V2N in P-31m, F trapped at a vacancy of V, F next to 3 V and 1 N; r²SCAN (remark: not checked against measurements); binding energy of interstitial fluorine to the vacancy excluding ZPE (positive for attraction) 1.92 eV; interstitial F–vacancy binding energy including zero-point energy (positive = attractive) 1.91 eV
AlCTa2 in P6_3/mmc, no. 194, V_C–F complex, F next to 3 Ta and 3 Al; RPBE on rescaled r2SCAN geometries (remark: not checked against measurements; a site further from the vacancy may bind it more); binding energy of interstitial fluorine to the vacancy excluding ZPE (positive for attraction) -0.85 eV; F–vacancy binding energy (relative to interstitial F, positive for attraction, with r2SCAN ZPE correction) -0.87 eV
CNb in Fm-3m, no. 225, V_Nb–F complex, F next to 5 Nb and 7 C, host C displaced off the lattice sites; r²SCAN (remark: not checked against measurements); binding energy of interstitial fluorine to the vacancy excluding ZPE (positive for attraction) 3.51 eV; interstitial F–vacancy binding energy including zero-point energy (positive = attractive) 3.51 eV